L12 Pd3Pb
functional: r2SCAN
remark: metallic, and in good metals electrons carry most of the heat
Pugh's ratio B/G: 2.93
longitudinal wave speed cL: 4.05 km s⁻¹
shear wave velocity: 1.96 km s⁻¹
average sound speed v_avg: 2.20 km s⁻¹
Debye temperature θD: 256 K
lower limit of lattice thermal conductivity: 0.67 W/m-K

Ca2NiSbO6 (No. 2)
functional: r²SCAN+U
Pugh's ratio B/G: 1.90
longitudinal wave speed cL: 7.01 km s⁻¹
shear wave velocity: 3.90 km s⁻¹
average sound speed v_avg: 4.34 km s⁻¹
Debye temperature θD: 574 K
lower limit of lattice thermal conductivity: 1.6 W/m-K

Y5Co4 (No. 12)
functional: r2SCAN
remark: metallic, and in good metals electrons carry most of the heat
Pugh's ratio B/G: 3.05
longitudinal wave speed cL: 3.89 km s⁻¹
shear wave velocity: 1.86 km s⁻¹
average sound speed v_avg: 2.09 km s⁻¹
Debye temperature θD: 222 K
lower limit of lattice thermal conductivity: 0.54 W/m-K

C-type AlP3O9 (Cc)
functional: r2SCAN
Pugh's ratio B/G: 1.07
longitudinal wave speed cL: 7.30 km s⁻¹
shear wave velocity: 4.71 km s⁻¹
average sound speed v_avg: 5.17 km s⁻¹
Debye temperature θD: 683 K
lower limit of lattice thermal conductivity: 1.8 W/m-K

AuZn5 (P-62m)
functional: r2SCAN
remark: metallic, and in good metals electrons carry most of the heat
Pugh's ratio B/G: 2.02
longitudinal wave speed cL: 4.30 km s⁻¹
shear wave velocity: 2.35 km s⁻¹
average sound speed v_avg: 2.62 km s⁻¹
Debye temperature θD: 320 K
lower limit of lattice thermal conductivity: 0.84 W/m-K

Hf2Ni2Cu (No. 71)
functional: r2SCAN
remark: metallic, and in good metals electrons carry most of the heat
Pugh's ratio B/G: 2.92
longitudinal wave speed cL: 4.52 km s⁻¹
shear wave velocity: 2.19 km s⁻¹
average sound speed v_avg: 2.46 km s⁻¹
Debye temperature θD: 297 K
lower limit of lattice thermal conductivity: 0.81 W/m-K

AlCrV2O6 (No. 146)
functional: r²SCAN+U
Pugh's ratio B/G: 2.47
longitudinal wave speed cL: 8.67 km s⁻¹
shear wave velocity: 4.44 km s⁻¹
average sound speed v_avg: 4.98 km s⁻¹
Debye temperature θD: 697 K
lower limit of lattice thermal conductivity: 2.2 W/m-K

CaLaRu2Si4 (No. 6)
functional: r2SCAN
remark: metallic, and in good metals electrons carry most of the heat
Pugh's ratio B/G: 1.99
longitudinal wave speed cL: 6.04 km s⁻¹
shear wave velocity: 3.31 km s⁻¹
average sound speed v_avg: 3.69 km s⁻¹
Debye temperature θD: 415 K
lower limit of lattice thermal conductivity: 1.0 W/m-K

Ag2ZnAl (No. 123)
functional: r2SCAN
remark: metallic, and in good metals electrons carry most of the heat
Pugh's ratio B/G: 3.50
longitudinal wave speed cL: 4.35 km s⁻¹
shear wave velocity: 1.98 km s⁻¹
average sound speed v_avg: 2.23 km s⁻¹
Debye temperature θD: 265 K
lower limit of lattice thermal conductivity: 0.74 W/m-K

Y3Pd2Si3 (No. 63)
functional: r2SCAN
remark: metallic, and in good metals electrons carry most of the heat
Pugh's ratio B/G: 1.67
longitudinal wave speed cL: 5.58 km s⁻¹
shear wave velocity: 3.22 km s⁻¹
average sound speed v_avg: 3.58 km s⁻¹
Debye temperature θD: 395 K
lower limit of lattice thermal conductivity: 0.92 W/m-K

Sr(VO)2(AsO4)2 (P212121)
functional: r²SCAN+U
Pugh's ratio B/G: 1.79
longitudinal wave speed cL: 5.97 km s⁻¹
shear wave velocity: 3.38 km s⁻¹
average sound speed v_avg: 3.76 km s⁻¹
Debye temperature θD: 475 K
lower limit of lattice thermal conductivity: 1.3 W/m-K

V5Ge3 (No. 193)
functional: r2SCAN
remark: metallic, and in good metals electrons carry most of the heat
Pugh's ratio B/G: 1.39
longitudinal wave speed cL: 5.96 km s⁻¹
shear wave velocity: 3.61 km s⁻¹
average sound speed v_avg: 3.99 km s⁻¹
Debye temperature θD: 489 K
lower limit of lattice thermal conductivity: 1.2 W/m-K